Calculated properties

The (100) surface plane of orthorhombic SrI2 (strontium iodide) in No. 62 (film thickness 18.9 Å) was studied in PBE+D3, where its calculated E_gap equals 3.84 eV.
An ultrathin sheet of monoclinic ordered SnSe1.25S0.75 in No. 8 (1-layer) was studied in DFT-LDA (remark: doubtful), where its electron effective mass m* equals 0.31 m0.
RuFe2 in Fmmm was studied in DFT (PBEsol), where its net magnetic moment μ equals 1.92 μB/atom.
A neutral vacant titanium site in trigonal N3NbTaTi in No. 143 (supercell of 36 atoms) was studied in DFT (PBEsol), where its average nearest-neighbor outward relaxation at the defect site equals 0.080 angstrom and its max. displacement of host atoms equals 0.128 angstrom.
Nitrogen on the oxygen site in tetragonal NaReO4 (sodium perrhenate) in No. 88 (12.5% N doping) was studied in SCAN, where its calculated maximum bandgap in the neighbourhood of the Fermi energy equals 2.008 eV and its calculated electronic gap between occupied and empty levels equals 0.834 eV.
Within DFT (PBEsol), PtPb4 in Ccce is found to have a bulk modulus B0 of 54 GPa.
The (010) surface plane of orthorhombic TiSi (titanium monosilicide) in No. 65 (film thickness 12.6 Å) was studied in DFT (r2SCAN), where its vacuum work function equals 3.57 eV.
Within PBE+D3(BJ), tantalum on the tungsten site in hexagonal NbSe2Te2W in No. 187 (1 out of 4) (remark: doubtful) is found to have a density of states within about 0.4 eV of the Fermi energy of 0.547 states/eV per atom.
Within DFT (PBE), the (001) surface plane of orthorhombic ClKO4 (film thickness 3.7 Å) is found to have an E_surf of 0.10 J/m^2.
trigonal Hf2S2Se4Zr in No. 156 was studied in PET-OMat-S+D3(BJ) (machine-learned potential), where its bulk modulus B0 equals 41 GPa.
In experiments on MgO (Fm-3m), the electron affinity is 1 eV. The (110) surface plane of MgO (magnesium oxide) (film thickness 16.5 Å) was studied in DFT (PBE), where its electron affinity χ equals 2.54 eV.
Within DFT (PBE), the (11-20) surface plane of rhombohedral CHf2N in No. 166 (film thickness 9.7 Å) is found to have a vacuum work function of 2.95 eV.